When W_Ga with added F near the a-HfO2/a-InGaZnO4 interface (2.8 Å from interface 1 on the amorphous InGaZnO4 side) is calculated with DFT-HSE06 (remark: one site in one model; this method missed its lab check), the 183W isotropic hyperfine interaction at the main spin-bearing atom, charge state +1 is -118.3 MHz.